[RPBE//rev-vdW-DF2] Al(CH3)2Cl on the Al-precovered (14.3 atoms nm⁻²), Al/Co-terminated CoAl(110) surface, surface cell area 0.91 nm² (remark: the same calculation in rev-vdW-DF2 missed its lab check on clean surfaces; it may split as it lands): adsorption energy (negative if bound) = -0.95 eV
[rev-vdW-DF2//r2SCAN+rVV10] Sn(NMe2)4 adsorbed on hydroxylated rutile SnO2(110), with 4.7 terminal OH and 4.7 bridging OH per nm², adsorbed as the whole molecule, 0.78 per square nanometre (remark: not checked against measurements; depends on the slab's thickness; at best metastable, as a reacted form is lower in r2SCAN+rVV10): adsorption energy (negative if bound) = -0.93 eV
[r2SCAN+rVV10] BuSH adsorbed on bare monoclinic HfO2(-111), adsorbed as the whole molecule, 0.76 per square nanometre (remark: not checked against measurements): adsorption energy (negative if bound) = -1.34 eV
[RPBE//rev-vdW-DF2] atomic Cl on the (100) facet of CoSi terminated by both Co and Si, precovered with 3.4 CH2CHCH2 per square nanometre, surface cell area 1.17 nm² (remark: the same calculation in rev-vdW-DF2 missed its lab check on clean surfaces): adsorption energy (negative if bound) = -2.79 eV, change in adsorption energy from the clean surface (positive if weaker) = 0.22 eV
[optB88-vdW//rev-vdW-DF2] CH2CHCCH on Si/Ti-terminated Ti5Si3(0001) (remark: the same calculation in rev-vdW-DF2 missed its lab check; the program warned about an electronic state): adsorption energy (negative if bound) = -4.54 eV, formation energy (against CH4(g) and H2(g)) = 2.25 eV
[rev-vdW-DF2] Si2H6* on Si-terminated Mo3Si(110) precovered with 8.9 Si*/nm², surface cell area 1.35 nm² (remark: this method missed its lab check on clean surfaces): adsorption energy (negative if bound) = -0.46 eV
[r2SCAN+rVV10//rev-vdW-DF2] AlH3(N(CH3)3) adsorbed on Al-terminated RuAl(100) precovered with 3.1 (Cp) per nm², 1.61 nm² cell (remark: the same calculation in rev-vdW-DF2 missed its lab check on clean surfaces): adsorption energy (negative if bound) = -1.38 eV
[r2SCAN+rVV10//rev-vdW-DF2] adsorbed SiH4 on the mixed Ru/Si-terminated (110) surface of CsCl-type RuSi with a precoverage of 12.3 F atoms per nm², surface cell area 0.97 nm² (remark: the same calculation in rev-vdW-DF2 missed its lab check on clean surfaces; the surface itself rearranges; the layer rearranges into a lower form than its reference; an adsorbed state may be short-lived; only a state on top of the layer, and a chemisorbed one may have been missed; it may split as it lands; the layer has a lower arrangement that the search missed; may include a further rebuilding of the surface): adsorption energy (negative if bound) = -0.32 eV
[rev-vdW-DF2] Cu(iPr-amd) adsorbed on Al-terminated θ-CuAl2(001) precovered with 2.7 CH3CH(CH2)CH3 per nm², 1.83 nm² cell, iPr-amd: N,N'-diisopropylacetamidinate (remark: this method missed its lab check on clean surfaces; the surface itself rearranges; the layer rearranges into a lower form than its reference; the search may have missed a lower arrangement of the layer): adsorption energy (negative if bound) = -4.46 eV, change in adsorption energy from the clean surface (positive if weaker) = -0.14 eV
[ωB97M-V//r2SCAN+rVV10] CoCp(CO)2 adsorbed on GaN(0001), with OH on three in four of the top Ga atoms and H2O on the rest, adsorbed as the whole molecule, 0.95 per square nanometre (remark: not checked against measurements; the slab has an unscreened polarization field; the surface is metastable, as it has a lower form): adsorption energy (negative if bound) = -0.61 eV
[rev-vdW-DF2] Ir(acac)(CO)2 adsorbed on Ir(111) precovered with 23.0 B per nm², 1.61 nm² cell, acac: acetylacetonate (remark: this method missed its lab check on clean surfaces; the layer has a lower arrangement that the search missed; the search may have missed a lower arrangement of the layer): adsorption energy (negative if bound) = -2.64 eV
[optB88-vdW//rev-vdW-DF2] adsorbed Ni(CH2CHCH2)2 on NiSi(111) (mixed Ni/Si termination, CH3 precoverage 5.2 nm⁻²), surface cell area 1.16 nm² (remark: the same calculation in rev-vdW-DF2 missed its lab check on clean surfaces): adsorption energy (negative if bound) = -0.65 eV